Computed values

formula; space group; theory; Ba₂SiSe₄–Ba₂SiS₄ mixing energy (P21/m endmembers as reference) [meV per atom]; orientationally averaged effective hole mass (harmonic average) [mₑ]
Ba₂SiSe₃S; P2₁; DFT (PBEsol); -4.484; 0.621